Q: What does CCSD(T)//ωB97X-D3(BJ) give for the ligand-exchange pathway from Ti(CH3)2F2 + Al(CH3)3 to Ti(CH3)3F + Al(CH3)2F in the gas phase (remark: not checked against measurements)?
A: The reaction enthalpy at 298 K is 16.4 kJ/mol.

Task: estimate the optB88-vdW//rev-vdW-DF2 result for the reaction Al(C2H5)2(Cp)* → Al(C2H5)(Cp)* + C2H5* on Al/Cu-terminated θ-CuAl2(101) (remark: the same calculation in rev-vdW-DF2 missed its lab check).
Answer: activation barrier from the adsorbed reactant 0.45 eV and energy of the transition state relative to the gas-phase reactant -0.99 eV

Task: estimate the ωB97M-V//r2SCAN+rVV10 result for the reaction Zr(OCH3)2* + F* + Si(CH3)3(OCH3)(g) → Zr(OCH3)3* + SiF(CH3)3(g) at the added Zr atom (originally bonded to 6 F) on β-ZrF4(100) carrying one extra ZrF4 formula unit (A = 1.54 nm² per surface cell) (remark: not checked against measurements).
Answer: reaction energy of the ligand's uptake -0.42 eV

Task: estimate the result of a mean-field microkinetic model on r2SCAN+rVV10//rev-vdW-DF2 (worse than guessing on published processes) for thermal ALD of NiAl on Al/Ni-terminated NiAl(110) from Ni(iPr-amd)2, then Al(CH3)2Cl, then H2 (doses: 10 Pa for 2 s then 100 Pa for 10 s then 100 Pa for 10 s, with 5 s purges, iPr-amd: N,N'-diisopropylacetamidinate) (remark: this model missed its lab check; the precursor already loosens a ligand as it lands; the model has no sink for the precursor's carbon, so any that stays limits growth; self-limited growth, off the film's composition, with solid AlN favoured).
Answer: net Al growth per cycle (300 °C) 4.7 atoms/nm² and net Ni growth per cycle (300 °C) 2.5 atoms/nm²

Q: What does r2SCAN+rVV10//rev-vdW-DF2 give for the reaction CH3N(CH)CH3* → N(CH3)2* + CH* on Al-terminated D023-ZrAl3(110) (remark: not checked against measurements)?
A: The reaction energy (each species adsorbed separately) is -1.54 eV.

Q: What does rev-vdW-DF2 give for adsorbed SiH4 on Si-terminated Mo3Si(110) carrying 17.7 pre-adsorbed F per nm² (lateral cell area: 1.35 nm²) (remark: this method missed its lab check on clean surfaces; the surface itself rearranges; it may split as it lands; it binds differently on the clean surface)?
A: The change in adsorption energy from the clean surface (positive if weaker) is 1.21 eV.

Task: estimate the r2SCAN+rVV10 on rescaled rev-vdW-DF2 geometries result for inward diffusion of N at the Al-terminated RuAl(100) surface (the most weakly bound atom of an adsorbed layer of 9.8 N atoms/nm² (7 per cell), with the others left on the surface, from its most stable site up to 2.15 Å deep to that 2.15 to 4.3 Å deep) (remark: not checked against measurements; the saddle leads to a state with another adatom moved; not the effective barrier, as the route passes a lower minimum that would trap the atom).
Answer: energy of the saddle point relative to the starting site (without zero-point energy) 2.11 eV

Task: estimate the rev-vdW-DF2 result for Ir(acac)3 adsorbed on Si-precovered Ir(211) (2.2 Si/nm²) (1.82 nm² cell, acac: acetylacetonate).
Answer: longest C-O bond length within the adsorbate 1.47 Å

Q: What does r2SCAN+rVV10 give for an isolated slab with 6 metal-atom layers built from bulk antipolar Pbca Hf0.5Zr0.5O2 in the (001) orientation (+3% equibiaxial strain, adsorbate-free, plane-by-plane Hf/Zr alternation, hkl relative to a 10.0 × 5.2 × 5.1 Å cell) (remark: not checked against measurements; it may have no barrier to the lower form; only metastable)?
A: The mean cation Bader charge in cation layer 1 (counted from the face with the higher vacuum level) is 2.59 e, the mean cation Bader charge in cation layer 2 (counted from the face with the higher vacuum level) is 2.66 e, the mean cation Bader charge in cation layer 3 (counted from the face with the higher vacuum level) is 2.67 e, the mean cation Bader charge in cation layer 4 (counted from the face with the higher vacuum level) is 2.67 e, the mean cation Bader charge in cation layer 5 (counted from the face with the higher vacuum level) is 2.66 e and the mean cation Bader charge in cation layer 6 (counted from the face with the higher vacuum level) is 2.59 e.

Task: estimate the r2SCAN meta-GGA result for an O atom (bonded to 2 Ga and 1 Zn; 3.23 Å from the defect) at interstitial H (charge +1; as a hydroxyl; nearest metals Ga at 2.4 Å, Zn at 2.6 Å, Zn at 2.7 Å, In at 2.7 Å and Ga at 3.0 Å) in amorphous multicomponent oxide with In, Ga and Zn cations in a mole ratio of 2:1:3 (remark: not checked against measurements; a learned potential made the glass; without the cell's charged background, about 0.2 eV higher per unit of positive charge; with the core hole its sign may differ).
Answer: initial-state O 1s binding-energy shift (relative to its element's mean in the defect-free film) -0.40 eV and initial-state O 1s binding-energy shift (relative to the same atom without the defect) -0.14 eV

Task: estimate the HSE06 hybrid DFT result for the Mg_Si-B_Si complex in α-quartz silicon dioxide (ground-state structure at each charge state q) (remark: not checked against measurements).
Answer: relaxation volume (charge 0) -1.3 Å³

Task: estimate the r2SCAN-D4/SMD//B3LYP-D4 with 12 explicit outer waters result for the aqueous half-reaction [Cu(C3H5O3)(H2O)4]⁺ + e⁻ ⇌ [Cu(C3H5O3)(H2O)2] + 2 H2O (ligand, in any protonation state: L-lactate) (remark: the method's mean absolute error on like measurements is 0.30 V).
Answer: standard reduction potential vs SHE 0.06 V

Task: estimate the r2SCAN+rVV10//rev-vdW-DF2 result for Ta(CH3O)2(NH2) adsorbed on the N termination of epsilon-TaN(10-11) (remark: the same calculation in rev-vdW-DF2 missed its lab check).
Answer: formation energy (against Ta(s), CH4(g), H2O(g), NH3(g) and H2(g)) -2.81 eV

Task: estimate the r2SCAN meta-GGA result for a Zn atom (bonded to 4 O; 3.41 Å from the defect) at an O vacancy (charge 0; the missing O was bonded to 1 In and 2 Zn; nearest metals Zn at 1.6 Å, Zn at 1.6 Å, In at 1.9 Å, Zn at 3.3 Å and Zn at 3.4 Å) in amorphous InZnO_x (In/Zn = 1/2) (remark: such values missed their lab check; a learned potential made the glass).
Answer: quadrupole coupling C_Q of ⁶⁷Zn -26.5 MHz and field-gradient asymmetry η 0.68

Q: What does DLPNO-CCSD(T)/CBS//B3LYP-D4 plus ωB97M-V/SMD solvation give for the Si-Si bond-breaking attack of OH⁻(aq) on the SiF3-SiH2OH cluster model of silicon (1 M etchant, 3 more waters treated explicitly, associative channel) (remark: this method missed its lab check)?
A: The Gibbs energy of the reactant complex relative to the separated reactants (25 °C) is -27.5 kJ/mol, the Gibbs energy of the first transition state relative to the separated reactants (Si-O forms and H transfer, 25 °C) is -3.9 kJ/mol, the Gibbs energy of the first intermediate relative to the separated reactants (adduct, 25 °C) is -74.0 kJ/mol, the Gibbs energy of the second transition state relative to the separated reactants (Si-O forms, Si-Si breaks and H transfer, 25 °C) is 34.7 kJ/mol, the Gibbs energy of the second intermediate relative to the separated reactants (with the bond broken and a new group on the center, 25 °C) is -15.4 kJ/mol and the Gibbs energy of the third transition state relative to the separated reactants (3 H transfers, 25 °C) is 8.1 kJ/mol.

Task: estimate the HSE06 hybrid DFT result for Tc_In in bixbyite indium(III) oxide in Ia-3 (charge +2, spin 1, on the In site with 6 O at a mean 2.19 Å, about C2 symmetry, nucleus: O with 1 Tc at 1.90 Å and 3 In at 2.33 to 2.37 Å, 1.9 Å from the atom with the most spin, mean of 2 alike).
Answer: isotropic ¹⁷O hyperfine coupling a -1.76 MHz, axial ¹⁷O hyperfine coupling b (A∥ = a + 2b) -5.96 MHz, quadrupole coupling eQVzz/h of ¹⁷O -5.06 MHz, field-gradient asymmetry η 0.62, net spin on the atom (in its Voronoi cell) 0.060 electrons and net p spin on the atom (in its PAW sphere) 0.028 electrons